Computed values

Crystal & Space group & Case & Functional & Remark & Result \\
\hline
Mg substituting for Ga near the a-HfO$_{2}$/a-InGa$_{3}$Zn$_{2}$O$_{8}$ interface & - & a-InGa$_{3}$Zn$_{2}$O$_{8}$ side, 0.5 Å from interface 2, site with 4 O nearest neighbors & HISS & one site in one model; a metastable level in HSE06; involves a charge at which the stack's own anions bond to each other; the same calculation in HSE06 missed its lab check & thermodynamic transition level ε(+1/0) relative to the valence band maximum of amorphous InGa$_{3}$Zn$_{2}$O$_{8}$ 2.47 eV \\
cubic AlSc & Pm$\bar{3}$m, No. 221 & free-standing 1.52 nm diameter [100] nanowire, modeled as a periodic Al$_{16}$Sc$_{16}$ cell of 32 atoms & RPBE on rescaled r2SCAN geometries & - & maximum magnetic moment per atomic site 0.15 μ_B; lowest signed atom-resolved magnetic moment (positive along the largest moment) 0.00 μ_B; net magnetic moment per 32-atom cell (sum of atomic moments) 0.62 μ_B \\